{"compound": "a-Si3N4 slab terminated by NH2 (4.3 nm⁻²) and NH (4.3 nm⁻²)", "system": "butanethiol adsorbed, in-plane cell area 1.16 nm²", "method": "r²SCAN+rVV10", "remark": "not checked against measurements; one patch of a glass that a learned potential made; the slab has a lower form", "adsorption energy for molecular (undissociated) adsorption, negative if favorable [eV]": -0.77}
{"compound": "OH-terminated amorphous Al2O3 (7.2 OH nm⁻²)", "system": "bis(tert-butylimido)bis(dimethylamido)molybdenum adsorbed on a full inhibitor layer of ethanol (bound by EtOH + OH* → C2H5O* + H2O; 5.4 per nm²), in-plane cell area 1.11 nm²", "method": "r²SCAN+rVV10", "remark": "not checked against measurements; crowded by its periodic images; one patch of a glass that a learned potential made; the slab has a lower form", "adsorption energy for molecular (undissociated) adsorption, negative if favorable [eV]": -0.84}
{"compound": "W(110) (clean surface)", "system": "Hf(NO3)4 adsorbed on a full inhibitor layer of (dimethylamino)trimethylsilane (bound by SiMe3(NMe2) → SiC5H14N* + ½ H2; 2.0 per nm²), in-plane cell area 1.48 nm²", "method": "rev-vdW-DF2//r²SCAN+rVV10", "remark": "not checked against measurements; the adsorbed precursor is ionized, so this holds only at about one per cell", "adsorption energy for molecular (undissociated) adsorption, negative if favorable [eV]": -1.06}
{"compound": "(101) face of α-cristobalite (SiO2) bearing 4.9 single silanol groups per square nanometer", "system": "butanethiol adsorbed, in-plane cell area 1.63 nm²", "method": "ωB97M-V//r²SCAN+rVV10", "remark": "not checked against measurements", "adsorption energy for molecular (undissociated) adsorption, negative if favorable [eV]": -0.68}
{"compound": "bare Ru(0001)", "system": "HfCl4 adsorbed on a full inhibitor layer of trimethylamine (bound by NMe3 → C3H8N* + ½ H2; 3.2 per nm²), less one molecule per cell,, 1.57 nm² cell", "method": "optB88-vdW//r²SCAN+rVV10", "remark": "not checked against measurements", "adsorption energy for molecular (undissociated) adsorption, negative if favorable [eV]": -2.00}
{"compound": "OH-terminated amorphous HfO2 (6.7 OH nm⁻²)", "system": "HfCl4 adsorbed on a full inhibitor layer of 2,2,6,6-tetramethyl-3,5-heptanedione (enol) (bound by Hthd + OH* → C11H19O2* + H2O; 1.7 per nm²), in-plane cell area 1.19 nm²", "method": "ωB97M-V//r²SCAN+rVV10", "remark": "not checked against measurements; one patch of a glass that a learned potential made", "adsorption energy for molecular (undissociated) adsorption, negative if favorable [eV]": -0.54}
{"compound": "Mo(110) (clean surface)", "system": "MoO2Cl2 adsorbed on a full inhibitor layer of butylamine (bound by BuNH2 → C4H10N* + ½ H2; 5.9 per nm²), less one molecule per cell,, in-plane cell area 1.54 nm²", "method": "rev-vdW-DF2//r²SCAN+rVV10", "remark": "not checked against measurements; it binds more strongly between the inhibitors; the adsorbed precursor is ionized, so this holds only at about one per cell", "adsorption energy for molecular (undissociated) adsorption, negative if favorable [eV]": -0.82}
{"compound": "bare TiN(100)", "system": "H2 adsorbed on a full inhibitor layer of acetylacetone (enol) (bound by Hacac → C5H7O2* + ½ H2; 3.4 per nm²), 1.78 nm² cell", "method": "r²SCAN+rVV10", "remark": "this method missed its lab check on layers' densities and losses", "adsorption energy for molecular (undissociated) adsorption, negative if favorable [eV]": -0.23}
{"compound": "Cu(111) (clean surface)", "system": "isopropoxodimethylaluminium adsorbed on a full inhibitor layer of acetic acid (bound by AcOH → C2H3O2* + ½ H2; 6.7 per nm²), in-plane cell area 1.48 nm²", "method": "optB88-vdW//r²SCAN+rVV10", "remark": "not checked against measurements; the inhibitors move aside, over an unknown barrier", "adsorption energy for molecular (undissociated) adsorption, negative if favorable [eV]": -0.66}